Simulation summary

Crystal  Symmetry  Method  Average longitudinal optical (LO) phonon energy [meV]
trigonal GaSiSe3  P-31m  r2SCAN+rVV10 and r2SCAN  24